At the HSE06 on r²SCAN geometries level, a Ga atom (neighbours O at 1.84, 1.95, 1.97, 1.98 and 2.02 Å; nearest metal Ga at 2.82 Å; 2.48 Å from the defect) at an O vacancy (charge +2; the missing O was bonded to 1 In and 3 Ga; nearest metals In at 2.0 Å, Ga at 2.3 Å, Ga at 2.5 Å, Ga at 2.6 Å and Ga at 2.9 Å) in amorphous In-Ga mixed oxide with a molar In-to-Ga ratio of 1:1 (remark: such values missed their lab check; a learned potential made the glass) shows a C_Q (e²qQ/h) of ⁷¹Ga of 26.2 MHz and an asymmetry parameter of the nuclear quadrupole interaction of 0.69. According to HSE06 on r²SCAN geometries, a Ga atom (bonded to 4 O at 1.84 to 1.90 Å) in a-In–Ga–Zn–O with cation ratio In:Ga:Zn = 1:3:2 (defect-free, quenched sample 1) (remark: such values missed their lab check; a learned potential made the glass) has a C_Q (e²qQ/h) of ⁷¹Ga of 12.2 MHz. According to HSE06 on r²SCAN geometries, a Ga atom (bonded to 4 O at 1.81 to 1.89 Å) in a-In–Ga–Zn–O with cation ratio In:Ga:Zn = 2:1:2 (defect-free, quenched sample 4) (remark: such values missed their lab check; a learned potential made the glass) has a C_Q (e²qQ/h) of ⁷¹Ga of -8.3 MHz. At the DFT (r2SCAN) level, a Ga atom (bonded to 5 O; 3.22 Å from the defect) at interstitial H (charge -1; as a hydroxyl; nearest metals Ga at 2.4 Å, In at 2.6 Å, In at 2.6 Å, Zn at 3.0 Å and Ga at 3.2 Å) in amorphous phase of InGaZnO4 (270 K/ps quench) (remark: such values missed their lab check; a learned potential made the glass; it may ionize in a larger cell; metals trap two of the electrons, and in HSE06 such forms are almost never as stable as charge +1; includes a lasting rearrangement of the glass) shows a C_Q (e²qQ/h) of ⁷¹Ga of -13.8 MHz and an asymmetry parameter of the nuclear quadrupole interaction of 0.81. At the LAK on r²SCAN geometries level, a Ga atom (bonded to 4 O; 3.51 Å from the defect) at interstitial H (charge -1; as a hydroxyl; nearest metals In at 2.6 Å, In at 2.7 Å, In at 2.9 Å, In at 2.9 Å and Ga at 3.2 Å) in a-In–Ga–Zn–O with cation ratio In:Ga:Zn = 3:2:1 (remark: such values missed their lab check; a learned potential made the glass; it may ionize in a larger cell; metals trap two of the electrons, and in HSE06 such forms are almost never as stable as charge +1) shows a C_Q (e²qQ/h) of ⁷¹Ga of -8.7 MHz. At the DFT (r2SCAN) level, a Ga atom (with a share of the trapped electrons; neighbours O at 1.85, 1.88 and 1.91 Å; nearest metal Ga at 2.48 Å; 3.45 Å from the defect) at interstitial H (charge -1; as a hydroxyl; nearest metals Ga at 2.6 Å, Zn at 2.7 Å, Ga at 3.1 Å, Ga at 3.2 Å and Ga at 3.3 Å) in amorphous Ga-Zn oxide (Ga:Zn = 5:1) (remark: such values missed their lab check; a learned potential made the glass; metals trap two of the electrons, and in HSE06 such forms are almost never as stable as charge +1; includes a lasting rearrangement of the glass) shows a C_Q (e²qQ/h) of ⁷¹Ga of -18.3 MHz and an asymmetry parameter of the nuclear quadrupole interaction of 0.55. According to LAK on r²SCAN geometries, a Ga atom (bonded to 4 O; 3.77 Å from the defect) at an O vacancy (charge 0; the missing O was bonded to 3 Ga; nearest metals Ga at 1.5 Å, Ga at 1.6 Å, Ga at 2.2 Å, Ga at 3.4 Å and Ga at 3.5 Å) in amorphous Ga2O3 (a-Ga2O3) (remark: such values missed their lab check; a learned potential made the glass) has a C_Q (e²qQ/h) of ⁷¹Ga of 16.1 MHz. At the DFT (r2SCAN) level, a Ga atom (bonded to 4 O; 3.86 Å from the defect) at an O vacancy holding one H (charge -1; as H on metal; the missing O was bonded to 1 In and 3 Ga; nearest metals Ga at 1.5 Å, Ga at 2.1 Å, Ga at 2.1 Å, In at 2.3 Å and In at 3.5 Å) in amorphous In-Ga mixed oxide with a molar In-to-Ga ratio of 1:5 (remark: such values missed their lab check; a learned potential made the glass; metals trap two of the electrons, and in HSE06 such forms are almost never as stable as charge +1) shows a C_Q (e²qQ/h) of ⁷¹Ga of 24.2 MHz and an asymmetry parameter of the nuclear quadrupole interaction of 0.72. At the DFT (r2SCAN) level, a Ga atom (bonded to 4 O at 1.80 to 1.92 Å) in a-In–Ga–Zn–O with cation ratio In:Ga:Zn = 5:1:6 (defect-free, quenched sample 4) (remark: such values missed their lab check; a learned potential made the glass) shows a C_Q (e²qQ/h) of ⁷¹Ga of 22.2 MHz and an asymmetry parameter of the nuclear quadrupole interaction of 0.30. According to DFT (r2SCAN), a Ga atom (bonded to 4 O; 3.03 Å from the defect) at an O vacancy (charge +2; the missing O was bonded to 2 In and 1 Ga; nearest metals Ga at 2.1 Å, In at 2.4 Å, In at 2.7 Å, Ga at 3.0 Å and Ga at 3.4 Å) in amorphous In-Ga oxide (In:Ga = 1:2) (remark: such values missed their lab check; a learned potential made the glass) has a C_Q (e²qQ/h) of ⁷¹Ga of 10.5 MHz and an asymmetry parameter of the nuclear quadrupole interaction of 0.72. At the DFT (r2SCAN) level, a Ga atom (neighbours O at 1.85, 1.86, 1.93 and 2.24 Å; H at 1.69 Å; nearest metal In at 3.08 Å; 1.69 Å from the defect) at an O vacancy holding one H (charge +1; as H on metal; the missing O was bonded to 2 In and 2 Ga; nearest metals Ga at 1.8 Å, Ga at 2.0 Å, In at 2.3 Å, In at 2.4 Å and Ga at 3.4 Å) in a-In–Ga–Zn–O with cation ratio In:Ga:Zn = 4:1:1 (remark: such values missed their lab check; a learned potential made the glass) shows a C_Q (e²qQ/h) of ⁷¹Ga of -21.6 MHz and an asymmetry parameter of the nuclear quadrupole interaction of 0.43. According to DFT (r2SCAN), a Ga atom (bonded to 4 O at 1.85 to 1.91 Å) in amorphous In-Ga-Zn oxide (In:Ga:Zn = 1:2:1) (defect-free, quenched sample 3) (remark: such values missed their lab check; a learned potential made the glass) has a C_Q (e²qQ/h) of ⁷¹Ga of 18.9 MHz and an asymmetry parameter of the nuclear quadrupole interaction of 0.63. At the HSE06 on r²SCAN geometries level, a Ga atom (bonded to 5 O; to 4 O without the defect; 3.85 Å from the defect) at interstitial H (charge +1; as a hydroxyl; nearest metals Ga at 2.3 Å, In at 2.4 Å, Ga at 2.5 Å, Ga at 2.8 Å and In at 3.0 Å) in a-In–Ga–Zn–O with cation ratio In:Ga:Zn = 2:1:1 (remark: such values missed their lab check; a learned potential made the glass) shows a C_Q (e²qQ/h) of ⁷¹Ga of -29.4 MHz. According to DFT (r2SCAN), a Ga atom (bonded to 5 O; 3.44 Å from the defect) at interstitial H (charge -1; as H on metal; nearest metals Zn at 1.6 Å, Ga at 1.8 Å, Ga at 2.7 Å, Ga at 3.4 Å and Ga at 3.4 Å) in a-In–Ga–Zn–O with cation ratio In:Ga:Zn = 1:4:1 (remark: such values missed their lab check; a learned potential made the glass; usually not the lowest form at this charge) has a C_Q (e²qQ/h) of ⁷¹Ga of 11.9 MHz and an asymmetry parameter of the nuclear quadrupole interaction of 0.10. At the DFT (r2SCAN) level, a Ga atom (with a share of the trapped electrons; neighbours O at 1.88, 1.90 and 1.98 Å; nearest metal Zn at 2.33 Å; 4.4 Å from the defect) at interstitial H (charge -1; as a hydroxyl; nearest metals Zn at 2.3 Å, Ga at 2.3 Å, Ga at 2.5 Å, Ga at 3.2 Å and Zn at 3.3 Å) in amorphous Ga-Zn mixed oxide with a molar Ga-to-Zn ratio of 1:1 (remark: such values missed their lab check; a learned potential made the glass; it may ionize in a larger cell; metals trap two of the electrons, and in HSE06 such forms are almost never as stable as charge +1; includes a lasting rearrangement of the glass) shows a C_Q (e²qQ/h) of ⁷¹Ga of -21.1 MHz and an asymmetry parameter of the nuclear quadrupole interaction of 0.21. According to HSE06 on r²SCAN geometries, a Ga atom (bonded to 4 O; 3.14 Å from the defect) at an O vacancy (charge +2; the missing O was bonded to 3 Ga; nearest metals Ga at 2.0 Å, Ga at 2.2 Å, Ga at 2.4 Å, Zn at 3.1 Å and Ga at 3.1 Å) in amorphous Ga-Zn mixed oxide with a molar Ga-to-Zn ratio of 2:1 (remark: such values missed their lab check; a learned potential made the glass) has a C_Q (e²qQ/h) of ⁷¹Ga of 17.8 MHz. According to LAK on r²SCAN geometries, a Ga atom (bonded to 4 O; 3.82 Å from the defect) at an O vacancy (charge +2; the missing O was bonded to 2 In and 2 Zn; nearest metals Zn at 2.4 Å, In at 2.4 Å, In at 2.4 Å, Zn at 2.9 Å and Zn at 3.4 Å) in a-In–Ga–Zn–O with cation ratio In:Ga:Zn = 1:1:4 (remark: such values missed their lab check; a learned potential made the glass) has a C_Q (e²qQ/h) of ⁷¹Ga of -9.4 MHz. At the HSE06 on r²SCAN geometries level, a Ga atom (bonded to 5 O; 3.85 Å from the defect) at an O vacancy (charge +2; the missing O was bonded to 1 Ga and 2 Zn; nearest metals Zn at 2.4 Å, Ga at 2.5 Å, Zn at 2.7 Å, Zn at 3.0 Å and Zn at 3.4 Å) in a-In–Ga–Zn–O with cation ratio In:Ga:Zn = 5:1:3 (remark: such values missed their lab check; a learned potential made the glass; includes a lasting rearrangement of the glass) shows a C_Q (e²qQ/h) of ⁷¹Ga of -29.4 MHz. At the DFT (r2SCAN) level, a Ga atom (bonded to 4 O; 3.51 Å from the defect) at interstitial H (charge +1; as a hydroxyl; nearest metals Ga at 2.3 Å, Zn at 2.6 Å, Ga at 2.9 Å, In at 3.1 Å and Ga at 3.2 Å) in amorphous In-Ga-Zn oxide (In:Ga:Zn = 2:2:1) (remark: such values missed their lab check; a learned potential made the glass; includes a lasting rearrangement of the glass) shows a C_Q (e²qQ/h) of ⁷¹Ga of -16.9 MHz and an asymmetry parameter of the nuclear quadrupole interaction of 0.66. At the LAK on r²SCAN geometries level, a Ga atom (bonded to 4 O at 1.82 to 1.88 Å) (the lower in coupling of 2 such) in amorphous In-Ga-Zn oxide (In:Ga:Zn = 3:1:2) (defect-free, quenched sample 2) (remark: such values missed their lab check; a learned potential made the glass) shows a C_Q (e²qQ/h) of ⁷¹Ga of 11.2 MHz. According to LAK on r²SCAN geometries, a Ga atom (bonded to 4 O; 3.63 Å from the defect) at an O vacancy holding one H (charge -1; as H on metal; the missing O was bonded to 2 In and 2 Zn; nearest metals In at 2.1 Å, Zn at 2.2 Å, Zn at 2.3 Å, In at 2.4 Å and In at 2.8 Å) in a-In–Ga–Zn–O with cation ratio In:Ga:Zn = 4:2:3 (remark: such values missed their lab check; a learned potential made the glass; it may ionize in a larger cell; metals trap two of the electrons, and in HSE06 such forms are almost never as stable as charge +1) has a C_Q (e²qQ/h) of ⁷¹Ga of 14.8 MHz.